pyridine adsorbed on AlN(0001), with OH on three in four of the top Al atoms and H2O on the rest, coverage 1.00 per nm², intact
functional: r2SCAN+rVV10
remark: the slab has an unscreened polarization field; the surface is metastable, as it has a lower form
length of the shortest O-H···N H-bond, measured from the surface H atom to the acceptor: 1.50 Å

zinc blende GaN with Be on 16.7% of the cation sites and Ti on 16.7% of the cation sites, stress-free, one quasi-random Ga32Be8Ti8N48 cell
functional: PBEsol
remark: not checked against measurements
cell length a: 4.428 Å

indium gallium oxide (amorphous, 1 In per 5 Ga), O atom (bonded to 3 Ga; 3.23 Å from the defect) at an O vacancy (charge 0; the missing O was bonded to 3 Ga; nearest metals Ga at 1.5 Å, Ga at 1.5 Å, Ga at 3.4 Å, Ga at 3.7 Å and Ga at 3.7 Å)
functional: HSE06 on r2SCAN geometries
remark: such values missed their lab check; a learned potential made the glass; includes a lasting rearrangement of the glass
oxygen-17 quadrupolar coupling C_Q: 5.97 MHz

the gas-phase silylation MoBr4 + Si2Cl6 → Mo(SiCl3)Br3 + SiBrCl3
functional: PBE0-D3(BJ)//ωB97X-D3(BJ)
remark: not checked against measurements
ΔH$_{rxn}$ at 298 K: 0.8 kJ mol⁻¹

GaEt3 adsorbed on chlorinated rutile TiO2(110), with 2.6 terminal Cl and 2.6 bridging Cl per nm², coverage 0.87 per nm², intact
functional: r2SCAN+rVV10
remark: at best metastable, as a reacted form is lower in r2SCAN+rVV10
shortest bond length between an Ga atom of the adsorbate and an Cl atom of the surface: 2.60 Å
shortest bond length between an C atom of the adsorbate and an Ti atom of the surface: 2.59 Å
shortest bond length between an H atom of the adsorbate and an Ti atom of the surface: 2.19 Å
largest-magnitude change in Ga-C bond length on adsorption (signed): 0.085 Å
largest change in C-C bond length on adsorption: -0.017 Å
largest-magnitude change in C-H bond length on adsorption (signed): 0.012 Å

monoclinic P21/c Hf$_{0.75}$Zr$_{0.25}$O$_2$ doped with 6.25% Si on the cation sites, 0 GPa, Hf$_{23}$Zr$_7$Si$_2$O$_{64}$ quasirandom supercell, single configuration
functional: HSE06
remark: not checked against measurements
average high-frequency dielectric constant ε$_∞$: 4.25

the reaction Ru(Me-amd)2(CO)2* → Ru(CH3NC(CH3)NCH2)(Me-amd)(CO)2* + H* on Al-terminated RuAl(100) precovered with 1.9 Me-amd per nm², 1.61 nm² cell, Me-amd: N,N'-dimethylacetamidinate
functional: optB88-vdW//rev-vdW-DF2
remark: the same calculation in rev-vdW-DF2 missed its lab check on clean surfaces' barriers; it binds differently on the clean surface
coverage-induced shift of the transition-state energy from its clean-surface value, both relative to the gas phase: -0.21 eV

CHCCH(CH)O* fragmentation step giving CHCHO* + CHC* on an Ir(100) slab
functional: optB88-vdW//rev-vdW-DF2
remark: the same calculation in rev-vdW-DF2 missed its lab check
reaction barrier measured from the adsorbed reactant: 0.64 eV

(NH$_2$ + H)/GaN(10$\bar{1}$0) (1 NH$_2$ per top Ga site, 1 H per top N site), etch step *Ga + *NH + HF(g) + H2O(g) → *Ga-F + *NH-H + H2O(g) (HF splitting its H-F bond over Ga and NH, with H2O as the proton's relay), cell area 0.99 nm²
functional: transition-state theory on r2SCAN+rVV10
remark: not checked against measurements; a lower path may exist; the products lie above the transition state
log₁₀ of the surface reaction rate constant k (s⁻¹) from the adsorbed state at 25 °C: -29.2
log₁₀ of the surface reaction rate constant k (s⁻¹) from the adsorbed state at 250 °C: -10.9
log₁₀ of the surface reaction rate constant k (s⁻¹) from the adsorbed state at 600 °C: -1.1

indium zinc oxide (amorphous, 1 In per 1 Zn), In atom (bonded to 6 O; 3.99 Å from the defect) at interstitial H (charge -1; as H on metal; nearest metals Zn at 1.6 Å, In at 1.9 Å, Zn at 2.2 Å, In at 3.2 Å and In at 3.2 Å)
functional: r²SCAN
remark: not checked against measurements; a learned potential made the glass; usually not the lowest form at this charge; without the cell's charged background, about 0.2 eV higher per unit of positive charge; with the core hole its sign may differ
In 1s binding energy shift in the initial-state approximation, relative to the In mean in the pristine film: -0.31 eV
initial-state In 1s core-level binding energy shift relative to the same atom in the defect-free structure: -0.19 eV

conversion of adsorbed N$_2$O to adsorbed NO plus adsorbed nitrogen on Rh(111) covered beforehand by 1.3 hfac per nm², 1.57 nm² cell, hfac: hexafluoroacetylacetonate
functional: rev-vdW-DF2
remark: this method missed its lab check on clean surfaces' barriers; the clean surface's cell may differ in width
coverage-induced shift of the transition-state energy from its clean-surface value, both relative to the gas phase: 0.10 eV

ditungsten nitride (I4$_1$/amd, tetragonal), freestanding 0.79-nm-thick (001)-oriented thin film, 12 atomic planes, both surfaces ending in W 0.14 Å above the adjacent N plane as cut
functional: r²SCAN
remark: not checked against measurements
formation energy per atom relative to the parent bulk crystal at 0 K: 0.409 eV per atom
excess energy per unit nominal surface area at 0 K: 2.13 J/m2

[Mo(SO$_4$)(H$_2$O)$_5$]⁺(aq), octahedral, quartet, ligand bound by 1 sulfuryl O; ligand, in any protonation state: sulfate
functional: B3LYP-D4/C-PCM with no outer waters
sulfuryl O–Mo bond distance: 2.067 Å
length of the shortest Mo–OH₂ bond: 2.135 Å
maximum Mo–O(water) bond length: 2.166 Å

Zn$_7$MgSe$_8$ (F$\bar{4}$3m, cubic), Sb-on-Se substitution, ordered alloy, 16e site, CN = 4 (Zn), mean bond 2.47 Å, μ$_i$ set to the pure elemental phases
functional: r2SCAN with HSE06 band edges
remark: not checked against measurements
defect formation energy E^f for a mid-gap Fermi level: 2.60 eV
favored charge state for the Fermi level at the gap center: -1 e

gaseous Zr(OMe)4(OMe2), name: (dimethyl ether)tetramethoxozirconium
functional: B2GP-PLYP-D3(BJ)//ωB97X-D3(BJ)
remark: not checked against measurements
ionization energy without geometry relaxation: 9.09 eV
adiabatic ionization potential: 8.09 eV
adiabatic electron affinity (anion is a weakly bound complex of fragments): 1.00 eV
vertical detachment energy (VDE) of the anion as a loosely bound fragment complex: 2.70 eV

SiH$_3$SiH$_2$SiH$_2$* → SiH$_3$SiH$_2$* + SiH$_2$* on the Mo/Si-terminated tetragonal MoSi$_2$(110) surface
functional: optB88-vdW//rev-vdW-DF2
remark: not checked against measurements; a bond is so stretched that an adsorbate may be little more than its pieces; an adsorbate has partly split
Δ$_r$E for separately adsorbed species: -0.23 eV